Calculated properties

compound, space group, case, theory, result
orthorhombic AlGa2N3, "Cmc2_1, #36", -, GLLB-SC, m_h* (harmonic average over directions) 0.578 m0
monoclinic Ga3Al5PAs7, "Pm, #6", under uniaxial strain of +0.8% in the [001] direction, HSEsol, calculated E_g (direct) 1.815 eV
tetragonal Zr4CoGa, "P4/mcc, #124", -, N12, average DOS within approximately ±0.4 eV of the Fermi level 1.293 states/eV per atom
Ti2Fe2In, P4/mbm, -, GGA-PBEsol, cell volume per atom 14.7 Å³/atom